Formula; Symmetry; System; Theory; Volume per atom [Å^3/atom]
Sr₂ZnP₂; Cmc2₁, No. 36; spin-restricted; HSEsol; 24.6
Fe2Ge3O8; P4332; -; HSE; 11.0